Q: What does r2SCAN give for a neutral interstitial hydrogen atom in hexagonal Hf4InN3 in P63/mmc, hexagonal (vs. pure elements, 48 atoms/cell)?
A: The formation enthalpy is 0.20 eV.